Calculated properties

DFT-PBE gives an isolated sheet of GeTe a calculated Eg of 0.84 eV. RPBE gives a thin (112̄0)-oriented layer of LaLuO₃ (ca. 8 Å thick, in the ordered crystal's own setting, outermost La sites occupied by Y) a calculated Eg of 2.45 eV. GLLB-SC predicts that rock-salt BaS(110) (6.7 Å slab) has a calculated Eg of 3.72 eV. As measured, bulk BaS (NaCl type, Fm-3m) has a band gap of 3.81 eV (single crystal, 2 K, indirect, X conduction band to Gamma valence band). WC predicts that Al₅Cd(001) (P2/m, No. 10) (7.2 Å slab) has a calculated Eg of 0.00 eV.